Ni-Sn compound Ni3Sn2 in R-3m by DFT-r2SCAN => lattice parameter a 5.219 Å, c-axis length 19.56 Å, mass density 8.930 g/cc, average distance from each atom to its closest neighbor 2.549 Å, closest atom–atom distance 2.517 Å
Sc-Au compound ScAu5 in C2/m by DFT-PBEsol => lattice parameter a 9.203 Å, unit-cell parameter b 4.068 Å, c-axis length 5.812 Å, mass density 16.46 g/cc, average distance from each atom to its closest neighbor 2.870 Å, lattice angle β of the conventional cell 107.2 deg
Na2IrO4 in C2/m by DFT-r2SCAN => lattice parameter a 10.34 Å, unit-cell parameter b 3.086 Å, c-axis length 6.062 Å, mass density 6.028 g/cc, average distance from each atom to its closest neighbor 2.039 Å, lattice angle β of the conventional cell 120.6 deg
zinc tungsten oxide (Zn2WO4) in C2/c, substitutional S on the O site (SO) (3-fold site), 1 out of 16 by DFT-r2SCAN => lattice parameter a 8.024 Å, unit-cell parameter b 11.15 Å, c-axis length 4.881 Å, ⟨d⟩ from the doped site to its 3 NNs 2.336 Å, change in average atomic volume 5.224 %
yttrium scandium aluminum nitride (YSc2Al3N6) in P-3m1 by DFT-r2SCAN => lattice parameter a 3.077 Å, c-axis length 15.13 Å
lithium niobite (LiNbO2), substitutional Au on the Nb site (AuNb), 1 out of 8 by DFT-r2SCAN => lattice parameter a 2.936 Å, c-axis length 10.42 Å, ⟨d⟩ from the doped site to its 6 NNs 2.340 Å, change in average atomic volume 2.422 %
copper indium antimonide (CuIn6Sb2) in P-62m by DFT-r2SCAN => lattice parameter a 7.840 Å, c-axis length 4.318 Å, mass density 7.194 g/cc, average distance from each atom to its closest neighbor 2.916 Å, closest atom–atom distance 2.844 Å
lanthanum uranium arsenide (LaUAs2) in P4/mmm by DFT-PBEsol => lattice parameter a 4.169 Å, c-axis length 5.887 Å, mass density 8.550 g/cc, average distance from each atom to its closest neighbor 2.944 Å, closest atom–atom distance 2.944 Å
Ag2CdSiS2Se2 in Fmm2 by DFT-HSE06 => lattice parameter a 7.965 Å, unit-cell parameter b 8.168 Å, c-axis length 11.88 Å, mass density 4.970 g/cc, average distance from each atom to its closest neighbor 2.337 Å, mean interatomic distance between silicon and its 4 nearest neighbouring atoms 2.210 Å
Ca2Pd3Si in R-3m, Ge substituting for Si, 1 in 4 by DFT-r2SCAN => lattice parameter a 5.605 Å, c-axis length 12.11 Å, ⟨d⟩ from the doped site to its 6 NNs 2.647 Å, change in average atomic volume 0.703 %
Cu2CdGeTe4 in I-42m, Mg substituting for Cd, 1 in 4 by DFT-r2SCAN => lattice parameter a 6.183 Å, c-axis length 11.97 Å, ⟨d⟩ from the doped site to its 4 NNs 2.812 Å, change in average atomic volume -0.161 %
Cu2CdSiS4 in I-42m, substitutional Tl on the Cd site (TlCd), 1 out of 5 by DFT-HSE06 => lattice parameter a 5.532 Å, c-axis length 10.28 Å, ⟨d⟩ from the doped site to its 4 NNs 2.745 Å, change in average atomic volume 1.216 %